[rev-vdW-DF2] OH-terminated α-cristobalite SiO₂(101) with 4.9 single Si-OH groups per nm², band of the O-H stretch of hydrogen-bonded OH bonded to Si (one mode per cell) at the reacting site after the step Hf-O-H* + SiH3(NiPr2) → Hf-O-SiH3* + HNiPr2 (earlier: HfCl4 binds at O-H and loses Cl as HCl, then H2O replaces the grafted group's Cl with OH, releasing HCl (three times)), 1.6 nm² cell (remark: the product may have lower forms): average length of the stretching bonds = 0.992 Å